First-principles data

Formula & Space group & Theory & Result \\
\hline
BiFrF6 & R-3, No. 148 & r2SCAN & volume 19.6 Å³/atom \\
NbTaBaO6 & P3c1, No. 158 & PBEsol & mean linear thermal expansion at 300 K in the full quasi-harmonic approximation by PBEsol 5.1 10⁻⁶/K; share of the other modes' expansion at 300 K that stiffening modes cancel, by PBEsol 29 %; thermal pressure coefficient from 300 to 1000 K by PBEsol 1.43 MPa/K \\